Simulation summary

The (01-15) face of BiScTe2 (R-3m, #166) was studied in DFT (r2SCAN) (remark: perhaps lowered by a distortion), where its surface energy equals 0.04 J/m².
The (010) surface of ZnIn2GeN4 (Pc) was studied in r²SCAN+rVV10, where its surface energy equals 1.55 J/m².
The (211) face of PbNd2S4 (I-42d, #122) was studied in DFT (r2SCAN), where its surface energy equals 0.64 J/m².
The (001) face of CuSbTe2 (copper antimony ditelluride) (Pnma, #62) was studied in DFT (r2SCAN), where its surface energy equals 0.09 J/m².
The (221) face of AuCu3-type lanthanum tristannide was studied in DFT (r2SCAN), where its surface energy equals 0.59 J/m².
The (21-30) face of CsMo3S3 (P63/m, #176) was studied in r²SCAN+rVV10, where its surface energy equals 0.38 J/m².
The (110) face of BeSi4S9 (P42/mnm, #136) was studied in DFT (r2SCAN), where its surface energy equals 0.16 J/m².
Within r²SCAN+rVV10, the (11-1) face of BiV3O9 (C2/m, #12) is found to have a surface energy of 0.50 J/m².
The (10-10) face of Rb2BaPb2UO9 (P-3m1, #164) was studied in DFT (r2SCAN), where its surface energy equals 0.80 J/m².
The (11-1) face of Ca7(CN2)3F8 (P21/m, #11) was studied in DFT (r2SCAN), where its surface energy equals 0.56 J/m².
The (211) face of Hf2IrAl3 (Ama2, #40) was studied in DFT (r2SCAN), where its surface energy equals 2.17 J/m².
Within DFT (r2SCAN), the (11-2) surface of Hg3AlSn2F9 (C2/m) (remark: perhaps lowered by a distortion) is found to have a surface energy of 0.19 J/m².